{"formula": "clean (-111)-oriented monoclinic HfO2 surface", "case": "surface Hf atom (bonded to 6 O, and to N of the adsorbate; 0.8 Å below the adsorbate-free surface's top heavy atom; one of 2 alike) beside intact adsorbed Hf(NMe2)4, adsorption density 0.76 nm⁻²", "xc": "PBEsol ΔSCF on r2SCAN+rVV10 geometries", "remark": "its lab check passed, but had no case like this; less sure for a transition metal in a compound", "ΔBE(Hf 4f7/2) vs. the substrate peak [eV]": -0.23}